Simulation summary

* CoNiSi2(010) surface (Pmc21), film thickness 11.6 Å: r²SCAN (remark: doubtful: it includes the strain energy of another functional's geometry) γ_surf 3.20 J/m2
* CuPt-ordered InGaSb2(11-20) surface, film thickness 8.9 Å: PBEsol γ_surf 0.45 J/m2
* CdHgSTe(11-20) surface (P3m1), film thickness 6.6 Å: PET-MAD-S 1.6 (machine-learned potential) γ_surf 0.19 J/m2
* SrCd2As2(10-11) surface (P-3m1), film thickness 6.8 Å: PET-OMat-S (machine-learned potential) γ_surf 0.34 J/m2
* Cu2Al3(0001) surface (P-3m1), film thickness 5.0 Å: SevenNet-l3i5 (machine-learned potential) γ_surf 1.27 J/m2
* GaAlS3(100) surface (C2/m), film thickness 7.6 Å: RPBE (remark: doubtful: it includes the strain energy of another functional's geometry) γ_surf 0.06 J/m2
* chalcopyrite CuAlS2(110) surface (I-42d), film thickness 5.6 Å: PET-OMAD-S (machine-learned potential) γ_surf 0.54 J/m2
* CoCu(11-20) surface (P-6m2), film thickness 7.4 Å: PBEsol γ_surf 2.30 J/m2
* WTiSi2(100) surface (Imm2), film thickness 4.6 Å: PBEsol γ_surf 2.39 J/m2
* GeSiO4(100) surface (Cmmm), film thickness 12.3 Å: PBEsol (remark: doubtful: it includes the strain energy of another functional's geometry) γ_surf 1.25 J/m2
* Na2Ag3Cl5 (C2/m), (010) surface, 7.9 Å film: PET-OMAD-S (machine-learned potential) γ_surf 0.28 J/m2
* InGa2PSb2 (P3m1), (11-20) surface, 6.5 Å film: PBE+D3(BJ) (remark: doubtful: it includes the strain energy of another functional's geometry) γ_surf 0.60 J/m2